Calculated properties

| crystal | symmetry | theory | remark | result |
|---|---|---|---|---|
| Gd3Ag2Al7 | R-3m | r2SCAN meta-GGA | - | imaginary dielectric function ε_2 (interband only) at 0.5 eV 39; imaginary dielectric function ε_2 (interband only) at 0.75 eV 29; imaginary dielectric function ε_2 (interband only) at 1 eV 32; imaginary dielectric function ε_2 (interband only) at 1.25 eV 34; imaginary dielectric function ε_2 (interband only) at 1.5 eV 31; imaginary dielectric function ε_2 (interband only) at 2 eV 26 |
| triclinic C6H24F2N12O10P2 | P1 | r2SCAN+rVV10 | - | number of electrons in occupied 2p states per O atom 4.9; centroid of the occupied O 2p PDOS (E_VBM = 0) -2.54 eV; number of electrons in occupied 2p states per N atom 4.1; centroid of the occupied N 2p PDOS (E_VBM = 0) -5.00 eV; number of electrons in occupied 2p states per F atom 5.6; centroid of the occupied F 2p PDOS (E_VBM = 0) -5.22 eV |
| BiMnO4 | P2/c | r2SCAN+U | - | magnetic moment 0.00 μ_B/atom |
| monoclinic K2PbNpS4 | P2/m | r2SCAN+rVV10 shifted to the HSE06 gap | - | refractive index n for 589 nm light polarised normal to (001) 2.34; refractive index along the a axis at 589 nm 2.71; index of refraction along b at a wavelength of 589 nm 2.78 |
| orthorhombic NaFe(TeO3)2 | Pbca | r2SCAN+U | - | average Na Bader charge 0.90 e; average Fe Bader charge 1.97 e; average Te Bader charge 2.36 e; average O Bader charge -1.26 e |
| trigonal KPtAtO6 | P312 | r2SCAN meta-GGA | - | shortest Pt–O distance 1.99 Å; shortest At–O distance 2.05 Å; shortest K–O distance 2.73 Å |
| monoclinic Cs3Er2PuS6 | C2/m | r2SCAN+rVV10 | - | Pu site magnetic moment without 4f moments 4.73 Bohr magnetons |
| orthorhombic Ba4B2ON4 | Cmce | r2SCAN shifted to the HSE06 gap | - | direct absorption edge (α = 1 μm⁻¹) 4.27 eV; calculated offset of the absorption onset above the band gap 0.27 eV; direct absorption edge (α = 10 μm⁻¹) 4.56 eV; α at 589 nm (direct transitions only) 0.00 per μm; ideal solar cell efficiency for a 0.5 μm thick absorber with direct absorption only 0.0 % |
| C15 Laves phase BaPd2 | - | r2SCAN meta-GGA | - | V_zz at the Ba nucleus 0.00 ×10²¹ V/m² |
| Mn2FeWO6 | P1 | r2SCAN+U | - | energy separation to the next valence band of the same spin 0.54 eV |
| tetragonal LaMg4In2 | P4_2/mnm | r2SCAN meta-GGA | elastically unstable | calculated density 4.35 g/cm^3 |
| monoclinic AuRhF5 | C2/c | r2SCAN meta-GGA | - | calculated density 6.22 g/cm^3 |